Computed values

Q: What does MACE-MPA-0 (machine-learned potential) give for HfMoTi2O8 [C2/m]?
A: The B0 is 209 GPa.

Q: What does GGA-PBE give for Fe2CoNi [No. 123]?
A: The volume per atom is 11.5 A^3/atom.